Relaxed structures from a DFT study of gaseous PCl2(hmds); name: (bis(trimethylsilyl)amino)dichlorophosphine

They can include metastable forms and fragments. An ion may have rearranged or come apart. Learned potentials proposed many of the starting structures.

The neutral form of PCl2(hmds) (6 C, 2 Cl, 18 H, 1 N, 1 P and 2 Si atoms, singlet), relaxed in ωB97X-D3(BJ):
30
pbc="F F F"
P 0.223 2.022 -1.495
Cl -1.589 3.03 -1.309
Cl -0.069 1.239 -3.401
C -0.371 -1.985 -1.714
Si -1.152 -0.609 -0.725
C -2.731 -0.057 -1.546
C -1.659 -1.247 0.961
N 0.044 0.699 -0.518
Si 1.243 0.616 0.794
C 2.647 1.802 0.459
C 0.456 1.098 2.416
C 1.98 -1.1 0.875
H 0.532 -2.383 -1.23
H -1.089 -2.814 -1.827
H -0.094 -1.634 -2.719
H -3.285 0.657 -0.92
H -2.586 0.39 -2.537
H -3.355 -0.96 -1.665
H -0.841 -1.654 1.569
H -2.167 -0.46 1.541
H -2.387 -2.06 0.8
H 2.338 2.857 0.499
H 3.409 1.642 1.24
H 3.121 1.625 -0.519
H 1.232 1.174 3.196
H -0.301 0.381 2.761
H -0.025 2.085 2.323
H 1.251 -1.896 1.074
H 2.727 -1.121 1.686
H 2.502 -1.338 -0.066

The cation of PCl2(hmds) (6 C, 2 Cl, 18 H, 1 N, 1 P and 2 Si atoms, charge +1, doublet), relaxed in ωB97X-D3(BJ):
30
pbc="F F F"
P -1.387 -1.095 -1.571
Cl -1.765 -0.091 -3.228
Cl -0.738 -2.885 -2.14
C 0.772 -1.797 1.782
Si -0.706 -0.846 1.201
C -1.076 0.709 2.137
C -2.206 -1.953 1.181
N -0.437 -0.348 -0.554
Si 0.762 0.968 -1.032
C -0.184 2.558 -1.086
C 2.098 0.977 0.255
C 1.514 0.474 -2.659
H 1.653 -1.171 1.973
H 0.509 -2.298 2.729
H 1.048 -2.581 1.06
H -1.968 1.209 1.729
H -1.295 0.443 3.184
H -0.247 1.43 2.148
H -2.412 -2.225 2.231
H -3.114 -1.457 0.801
H -2.06 -2.9 0.64
H -1 2.534 -1.823
H -0.612 2.806 -0.103
H 0.497 3.377 -1.37
H 2.782 1.798 -0.02
H 2.684 0.046 0.241
H 1.756 1.171 1.279
H 1.767 -0.598 -2.687
H 0.903 0.718 -3.538
H 2.463 1.026 -2.76

The anion of PCl2(hmds) (6 C, 2 Cl, 18 H, 1 N, 1 P and 2 Si atoms, charge -1, doublet), relaxed in ωB97X-D3(BJ):
30
pbc="F F F"
P -0.184 1.997 -1.516
Cl -1.035 3.421 0.256
Cl 0.665 0.754 -3.437
C -0.412 -2.144 -1.582
Si -1.183 -0.659 -0.739
C -2.638 -0.075 -1.754
C -1.835 -1.226 0.934
N -0.061 0.654 -0.495
Si 1.181 0.674 0.729
C 2.469 1.96 0.311
C 0.517 1.014 2.447
C 2.032 -1.004 0.767
H 0.374 -2.61 -0.97
H -1.189 -2.903 -1.778
H 0.03 -1.828 -2.539
H -3.104 0.814 -1.299
H -2.322 0.185 -2.775
H -3.392 -0.879 -1.811
H -1.044 -1.652 1.57
H -2.297 -0.385 1.474
H -2.6 -2.007 0.784
H 2.042 2.973 0.364
H 3.304 1.891 1.03
H 2.865 1.804 -0.705
H 1.355 1.086 3.162
H -0.162 0.221 2.796
H -0.033 1.967 2.442
H 1.354 -1.814 1.076
H 2.869 -0.976 1.486
H 2.437 -1.254 -0.227

The neutral form of PCl(hmds) (6 C, 1 Cl, 18 H, 1 N, 1 P and 2 Si atoms, doublet), relaxed in ωB97X-D3(BJ):
29
pbc="F F F"
P 0.556 -2.323 -0.958
Cl 0.319 -3.505 0.748
C 3.058 -0.797 0.422
Si 1.393 0.016 0.652
C 0.883 -0.131 2.441
C 1.531 1.815 0.162
N 0.222 -0.782 -0.408
Si -1.339 -0.067 -0.829
C -2.061 0.818 0.651
C -1.118 1.127 -2.248
C -2.519 -1.422 -1.334
H 3.805 -0.258 1.028
H 3.054 -1.847 0.751
H 3.386 -0.766 -0.628
H -0.061 0.391 2.653
H 1.663 0.303 3.088
H 0.76 -1.189 2.717
H 0.587 2.369 0.273
H 1.866 1.914 -0.883
H 2.28 2.306 0.804
H -2.233 0.115 1.481
H -1.431 1.639 1.021
H -3.035 1.248 0.367
H -0.457 1.966 -1.984
H -0.682 0.613 -3.119
H -2.091 1.545 -2.554
H -2.217 -1.914 -2.271
H -3.52 -0.986 -1.489
H -2.601 -2.196 -0.555

The cation of PCl(hmds) (6 C, 1 Cl, 18 H, 1 N, 1 P and 2 Si atoms, charge +1, singlet), relaxed in ωB97X-D3(BJ):
29
pbc="F F F"
P -1.844 1.707 0.248
Cl -3.098 1.174 1.703
C -0.535 -0.3 3.049
Si -0.422 -0.844 1.276
C -1.719 -2.043 0.718
C 1.289 -1.499 0.996
N -0.679 0.652 0.185
Si 0.433 0.928 -1.298
C -0.208 2.443 -2.168
C 0.187 -0.567 -2.364
C 2.151 1.24 -0.683
H -0.148 0.721 3.197
H -1.548 -0.354 3.469
H 0.107 -0.974 3.639
H -2.742 -1.665 0.859
H -1.587 -2.311 -0.341
H -1.624 -2.969 1.309
H 2.06 -0.829 1.403
H 1.338 -2.434 1.581
H 1.543 -1.756 -0.04
H 0.446 2.583 -3.046
H -1.236 2.346 -2.548
H -0.137 3.363 -1.568
H 0.486 -1.513 -1.896
H 0.793 -0.444 -3.277
H -0.865 -0.65 -2.679
H 2.692 1.788 -1.473
H 2.719 0.328 -0.464
H 2.15 1.88 0.213

The anion of PCl(hmds) (6 C, 1 Cl, 18 H, 1 N, 1 P and 2 Si atoms, charge -1, singlet), relaxed in ωB97X-D3(BJ):
29
pbc="F F F"
P -2.549 -0.184 -0.482
Cl -2.914 1.804 0.41
C -0.913 -0.097 2.656
Si -0.367 -1.027 1.122
C -0.985 -2.801 1.199
C 1.52 -1.196 1.267
N -0.787 -0.236 -0.35
Si 0.171 0.83 -1.306
C 0.826 2.261 -0.273
C -0.793 1.557 -2.734
C 1.661 -0.058 -2.056
H -0.447 0.902 2.687
H -2.003 0.045 2.649
H -0.62 -0.648 3.567
H -2.082 -2.83 1.262
H -0.678 -3.35 0.293
H -0.558 -3.318 2.076
H 2.044 -0.229 1.209
H 1.763 -1.65 2.243
H 1.926 -1.854 0.482
H 1.436 2.95 -0.883
H -0.029 2.818 0.142
H 1.445 1.912 0.569
H -1.191 0.766 -3.387
H -0.13 2.214 -3.325
H -1.649 2.14 -2.364
H 2.193 0.618 -2.748
H 1.33 -0.94 -2.63
H 2.379 -0.396 -1.295
